orthorhombic Nb-Fe-Ni-Ru compound NbFeNiRu (Pmmm, orthorhombic) by DFT-r2SCAN -> interband ε_2 averaged over 800–2500 nm 36